Q: What does spin-polarized r2SCAN+rVV10 on geometries relaxed without spin give for the RuO2/o-HfO2/RuO2 stack in short circuit ((001)-oriented Pca2_1 film, O-terminated (100) electrodes) (8 cation planes thick, rutile RuO2 strained to fit the film, abrupt single-domain model, polarization counted from cubic fluorite, polarized from bottom to top, with one O moved from the film's outermost layer into the electrode at the top interface, one per 79 Å², neutral cell) (remark: the same calculation in r2SCAN+rVV10 missed its lab check; an electrode reconstructed; an energy is sensitive to spin)?
A: The ΔE for O transfer (film → electrode) is 5.82 eV.

Q: What does HSE06 ΔSCF on r2SCAN+rVV10 geometries give for a C atom (in C4H10AlO; bonded to H, O and 2 C) of the adsorbed product of the step O-H* + AlMe2(OiPr) → O-AlMe(OiPr)* + CH4 on amorphous SiO2 surface with OH at an areal density of 4.1 nm⁻² (surface concentration Γ = 0.69 nm⁻²) (remark: its lab check passed, but had no case like this; one small patch, and a learned potential made the glass; the surface is metastable, as it has a lower form; the product may have lower forms)?
A: The BE(C 1s) relative to E_vac of the surface prior to adsorption (single-line experimental calibration) is 291.99 eV.

Task: estimate the DD-PBE0 result for one Cl atom replacing one O atom in amorphous In-Ga oxide (In:Ga atomic ratio 3:1) (site-averaged value) (remark: a learned potential made the glass; not checked against measurements; the sites that gave a value needn't be typical).
Answer: reaction energy for filling the oxygen vacancy with ½Cl2 (charge state 0 → +1, Fermi level at the CBM, negative if favorable) -1.52 eV

Q: What does hybrid DFT (HSE06) give for the complex formed by a Mn atom occupying a Ga lattice site and a Li atom occupying a Ga lattice site in gallium nitride (charge -2, spin 2, about Cs symmetry, nucleus: Ga with 4 N at 1.89 to 1.97 Å, 3.13 Å from the atom with the most spin, mean of 2 alike) (remark: the isotropic part lacks core polarization)?
A: The Fermi contact term for ⁶⁹Ga is 10.7 MHz and the axial hyperfine coupling constant b of ⁶⁹Ga (with A∥ = a + 2b) is 0.76 MHz.

Task: estimate the rev-vdW-DF2 result for (CH3)2NNH2 adsorbed on Ir(111) precovered with 1.9 (EtCp) per nm² (1.61 nm² cell).
Answer: minimum adsorbate–surface N–Ir distance 2.19 Å, d_C–N of the adsorbed species 1.45 Å and r(N–N) within the adsorbate 1.45 Å

Q: What does LC-ωPBE-D3(BJ)/SMD//B3LYP-D4 give for the attack of HF in water that breaks the Si-Si bond of Si(OH)3-Si(SiH3)(GeH3)2 (a model cluster for SiGe) (3 extra explicit H2O, [etchant] = 1 M, associative pathway) (remark: this method missed its lab check; the change with temperature is unreliable)?
A: The log10 of the Eyring rate constant per bond (s⁻¹) at 80 °C and 1 M etchant is 0.3.

Task: estimate the RPBE//rev-vdW-DF2 result for the reaction Ni(iPr-amd)2* → Ni(CH3CH(CH3)NC(CH2)NCH(CH3)CH3)(iPr-amd)* + H* on Ni/Si-terminated NiSi(111) precovered with 3.9 CH3 per nm² (1.54 nm² cell, iPr-amd: N,N'-diisopropylacetamidinate) (remark: the surface itself rearranges; the layer rearranges into a higher form than its reference, and a lower one may exist; the clean surface was searched harder than the layer; it binds differently on the clean surface).
Answer: transition-state energy relative to that on the clean surface, both referenced to the gas phase 3.78 eV

Q: What does optB88-vdW//rev-vdW-DF2 give for F elimination from adsorbed RhF6 to adsorbed RhF5 on Si-terminated RhSi(011) (MnP-type, lattice axes b < a < c) carrying 20.2 Rh/nm² (cell cross-section 1.58 nm^2) (remark: the same calculation in rev-vdW-DF2 missed its lab check on clean surfaces' barriers)?
A: The apparent activation energy relative to the gas-phase reactant is -5.45 eV and the transition-state energy relative to that on the clean surface, both referenced to the gas phase is 0.96 eV.